{"formula": "wurtzite gallium nitride", "case": "fluorine-arsenic pair (Fᵢ–As_N), charge 0, spin 1/2, about Cs symmetry, nucleus: N with 4 Ga at 1.92 to 1.98 Å, 3.17 Å from the atom with the most spin", "xc": "HSE06", "remark": "this charge is never the stable one", "site-projected net spin of p character (PAW sphere) [electrons]": 0.071}
{"formula": "HZO (HfZrO₄)", "sg": "Pc, no. 7", "case": "platinum incorporated on the hafnium sublattice (Pt_Hf), polar orthorhombic phase, Hf and Zr in alternate (001) planes, charge -1, spin 1/2, about C1 symmetry, nucleus: O with 2 Zr at 1.99 to 2.09 Å and 1 Pt at 2.20 Å, 2.2 Å from the atom with the most spin", "xc": "HSE06", "site-projected net spin of p character (PAW sphere) [electrons]": 0.166}
{"formula": "monoclinic zirconium dioxide", "case": "oxygen-hafnium pair (Oᵢ–Hf_Zr), charge +1, spin 1/2, about C1 symmetry, nucleus: O with 1 Hf at 2.05 Å, 2 Zr at 2.09 to 2.15 Å and 1 O at 2.32 Å, 2.32 Å from the atom with the most spin", "xc": "HSE06", "remark": "this charge is never the stable one", "site-projected net spin of p character (PAW sphere) [electrons]": 0.082}
{"formula": "low quartz (silica)", "case": "potassium-magnesium pair (Kᵢ–Mg_Si), charge 0, spin 1/2, about C1 symmetry, nucleus: O with 1 Si at 1.61 Å, 1 Mg at 2.03 Å and 1 K at 2.43 Å, 2.37 Å from the atom with the most spin", "xc": "HSE06", "remark": "HSE06, which gave the structure, may spread the hole too far", "site-projected net spin of p character (PAW sphere) [electrons]": 0.293}
{"formula": "zincite (zinc oxide)", "case": "vacancy-silver pair (V_O–Ag_Zn), charge 0, spin 1/2, about Cs symmetry, nucleus: O with 4 Zn at 1.95 to 1.99 Å, 3.49 Å from the atom with the most spin, mean of 2 alike", "xc": "HSE06", "remark": "this charge is never the stable one", "site-projected net spin of p character (PAW sphere) [electrons]": 0.025}
{"formula": "theta-Al2O3", "sg": "C2/m", "case": "F on O's site next to N on O's site, charge -1, spin 1/2, on the O site with 3 Al at a mean 1.83 Å and the O site with 4 Al at a mean 1.93 Å, about C1 symmetry, nucleus: O with 4 Al at 1.80 to 1.98 Å, 1.8 Å from the atom with the most spin", "xc": "HSE06", "remark": "this charge is never the stable one", "site-projected net spin of p character (PAW sphere) [electrons]": 0.020}
{"formula": "boron nitride (BN)", "sg": "F-43m, no. 216", "case": "hydrogen-carbon pair (Hᵢ–C_B), charge -1, spin 1/2, about Cs symmetry, nucleus: N with 1 C at 1.44 Å and 3 B at 1.53 to 1.61 Å, 1.44 Å from the atom with the most spin, mean of 2 alike", "xc": "HSE06", "remark": "this charge is never the stable one", "site-projected net spin of p character (PAW sphere) [electrons]": 0.008}
{"formula": "rutile SnO2", "sg": "P42/mnm", "case": "S on O's site, charge +1, spin 1/2, about C2v symmetry, nucleus: O with 3 Sn at 2.07 to 2.08 Å, 2.9 Å from the atom with the most spin, mean of 4 alike", "xc": "HSE06", "remark": "this charge is never the stable one", "site-projected net spin of p character (PAW sphere) [electrons]": 0.019}
{"formula": "ferroelectric orthorhombic hafnia", "case": "scandium-carbon pair (Sc_Hf–C_O), charge 0, spin 1/2, on the O site with 3 Hf at a mean 2.10 Å, about C1 symmetry, nucleus: O with 1 C at 1.42 Å, 1 Sc at 2.06 Å and 1 Hf at 2.14 Å, 1.42 Å from the atom with the most spin", "xc": "HSE06", "remark": "this charge is never the stable one; the electron may be partly the host's own", "site-projected net spin of p character (PAW sphere) [electrons]": 0.083}
{"formula": "zircon-type hafnium silicate", "case": "silicon-lanthanum pair (Si_Hf–La_Hf), charge -2, spin 1/2, about C1 symmetry, nucleus: O with 2 Si at 1.64 to 1.77 Å and 1 La at 2.41 Å, 1.77 Å from the atom with the most spin", "xc": "HSE06", "site-projected net spin of p character (PAW sphere) [electrons]": 0.039}
{"formula": "magnesium oxide (MgO)", "sg": "Fm-3m, no. 225", "case": "scandium-fluorine pair (Sc_Mg–F_O), charge 0, spin 1, about Cs symmetry, nucleus: O with 6 Mg at 2.06 to 2.14 Å, 3.62 Å from the atom with the most spin", "xc": "HSE06", "remark": "the ground state is unsure", "site-projected net spin of p character (PAW sphere) [electrons]": 0.026}
{"formula": "tetragonal SrTiO3", "sg": "I4/mcm", "case": "Os on Ti's site, charge +1, spin 3/2, about C1 symmetry, nucleus: O with 1 Os at 1.95 Å, 1 Ti at 1.98 Å and 2 Sr at 2.70 Å, 1.95 Å from the atom with the most spin, mean of 2 alike", "xc": "HSE06", "remark": "some of the distortion may be the host's own", "site-projected net spin of p character (PAW sphere) [electrons]": 0.080}
{"formula": "C", "sg": "Fd-3m", "case": "O on C's site next to O on C's site, charge -1, spin 1/2, about Cs symmetry, nucleus: O with 2 C at 1.38 Å, part of the defect, 2.04 Å from the atom with the most spin", "xc": "HSE06", "site-projected net spin of p character (PAW sphere) [electrons]": 0.072}
{"formula": "wurtzite AlN", "sg": "P63mc", "case": "Be on Al's site, charge 0, spin 1/2, about C3v symmetry, nucleus: N with 1 Be at 1.72 Å and 3 Al at 1.89 to 1.91 Å, 3.23 Å from the atom with the most spin, mean of 3 alike", "xc": "HSE06", "site-projected net spin of p character (PAW sphere) [electrons]": 0.018}
{"formula": "beta-gallium(III) oxide", "case": "zinc-chlorine pair (Zn_Ga–Cl_O), charge +1, spin 1/2, on the Ga site with 4 O at a mean 1.84 Å and the O site with 3 Ga at a mean 1.91 Å, about C1 symmetry, nucleus: O with 2 Ga at 1.90 to 2.01 Å and 1 Zn at 1.93 Å, with the most spin", "xc": "HSE06", "site-projected net spin of p character (PAW sphere) [electrons]": 0.536}
{"formula": "cubic gallium arsenide", "case": "silicon-oxygen pair (Si_Ga–O_As), charge +1, spin 1/2, about C1 symmetry, nucleus: O with 1 Si at 1.62 Å and 1 Ga at 1.98 Å, part of the defect, 3.08 Å from the atom with the most spin", "xc": "HSE06", "remark": "this charge is never the stable one", "site-projected net spin of p character (PAW sphere) [electrons]": 0.021}